Calculated properties

With EV93, we obtain for Ba3SSe3Sr3Te2 (space group #8) (remark: doubtful) a mean electron effective mass of 0.45 m_e.

Calculations on AlIn5N6 (space group #156) with DFT (r2SCAN) (remark: without LO-TO splitting) yield a highest zone-center phonon frequency of 759 cm-1.

Calculations on Li5AlO4 (space group P2/m) with DFT (r2SCAN) yield a formation energy of -2.35 eV/atom.

In experiments on unstrained V2O5 (Pmmn), the band gap is 2.2 eV. With revM11, we obtain for shcherbinaite (divanadium pentoxide) (shear strain of +1.5% between the [010] and [100] directions) a calculated band gap of 9.18 eV.